DFT results

Q: What does HSE give for La_Zr-V_O in monoclinic O2Zr in P2_1/c (charge -2, spin 1/2, on the O site with 3 Zr at a mean 2.09 Å, about C1 symmetry, nucleus: Zr with 6 O at 2.16 to 2.46 Å, with the most spin) (remark: hardly checked against measurements for such a metal; much of the isotropic part may be the PAW potential's error; the isotropic part is numerically unsure by about 3 MHz; the orbital term is left out, and may be large; the isotropic part lacks core polarization)?
A: The ⁹¹Zr principal hyperfine coupling constant of smallest magnitude is 0.57 MHz, the intermediate-magnitude principal value of the ⁹¹Zr hyperfine tensor is -36.2 MHz and the zirconium-91 principal hyperfine coupling (largest in magnitude) is -39.8 MHz.